Pb₃GeTeSSe₂ [C2/m, #12]
functional: r²SCAN
remark: doubtful
mh* (harmonic average over directions): 0.135 m₀

zinc-blende InP [F-43m], +4.5% shear strain between [001] and [110]
functional: GGA-PBEsol
mh* (harmonic average over directions): 0.114 m₀
strain energy per atom: 7.013 meV per atom
shear stress: 1.969 GPa
observed: unstrained InP (F-43m): hole mass = 0.56 m_e (300 K)

KTlPb₂Br₆ [R3, #146]
functional: GGA-PBEsol
mh* (harmonic average over directions): 0.398 m₀
50th-percentile optical transition energy: 5.096 eV

Na₂TlAsO₄ [I4̄2m, #121], using the Na₂TlPO₄ cell parameters
functional: BLYP
mh* (harmonic average over directions): 1.145 m₀